{"compound": "wurtzite MgTe", "space_group": "P63mc", "system": "+0.5% biaxial strain in the (0001) plane", "method": "DFT (PBEsol)", "mean electronic relative permittivity": 5.565, "long-wavelength refractive index (mean over directions)": 2.359, "birefringence (extraordinary less ordinary index)": 0.025}
{"compound": "YRe2SiC", "space_group": "Cmcm, no. 63", "method": "DFT (PBEsol)", "volume [Å³/atom]": 15.3}
{"compound": "Fe7Co", "space_group": "P-6m2", "system": "at 4 GPa", "method": "LDA+SOC", "volume [Å³/atom]": 9.4}
{"compound": "NbMoGa10", "space_group": "R-3, no. 148", "method": "DFT (PBEsol)", "formation energy [eV/atom]": -0.15}